Task: estimate the ωB97X-D3(BJ) result for gaseous c-C4H7F (name: fluorocyclobutane).
Answer: F partial atomic charge (Hirshfeld) -0.12 e, total Hirshfeld charge of the CH moiety 0.08 e, minimum Hirshfeld group charge q(CH2) 0.01 e and maximum Hirshfeld partial charge among the CH2 groups 0.02 e

Q: What does ωB97X-D3(BJ) give for gaseous CH2FO (name: fluoromethoxy radical)?
A: The F partial atomic charge (Hirshfeld) is -0.14 e, the total Hirshfeld charge of the CH2 moiety is 0.25 e, the O partial atomic charge (Hirshfeld) is -0.11 e, the spin population (Hirshfeld) of the fluorine atom is 0.00, the Hirshfeld spin population on the CH2 group is 0.21 and the spin population (Hirshfeld) of the oxygen atom is 0.79.